Simulation summary

YMo₀.₇₅Mn₀.₂₅B₄ (Pbam, No. 55), randomly mixed alloy; r2SCAN; cell volume per atom 10 A^3/atom
Zn0.978Ca0.022Se (F-43m), random alloy; r2SCAN; cell volume per atom 23 A^3/atom
Tl₄BiBr₇ (C2/m, No. 12); r2SCAN+rVV10; cell volume per atom 34 A^3/atom
Cu₂CdSn₀.₀₈₃Ge₀.₉₁₇Se₄ (I4̄2m, No. 121), randomly mixed alloy; r2SCAN; cell volume per atom 23 A^3/atom